gallium selenide(10-10) surface [P63/mmc], slab thickness = 6.5 Å by PBE => mean NN distance 2.692 Å, slab thickness between the outermost nuclei 5.221 Å, shortest nearest-neighbor distance 2.681 Å
ZrTe2 [P-3m1], sheet, 3 layers by PBE+D3(BJ) => mean NN distance 2.890 Å, separation of the outermost nuclei along the surface normal 16.84 Å, average interlayer spacing 6.585 Å
lanthanum yttrium oxide(11-20) surface [P-3m1], slab thickness = 3.8 Å by LDA => mean NN distance 2.149 Å, slab thickness between the outermost nuclei 2.058 Å, shortest nearest-neighbor distance 2.079 Å
La2YLuO6(11-20) surface [P3m1], slab thickness = 7.6 Å by PBE => mean NN distance 2.211 Å, slab thickness between the outermost nuclei 6.043 Å, shortest nearest-neighbor distance 2.122 Å